First-principles data

Ni$_2$Co (space group Cmcm) / r²SCAN / elastic shear modulus: 97 GPa / Young's modulus of elasticity: 253 GPa
V$_3$Mg$_2$Pb$_2$TlO$_{12}$ (space group I4$_1$/acd) / r²SCAN+U / elastic shear modulus: 45 GPa / Young's modulus of elasticity: 117 GPa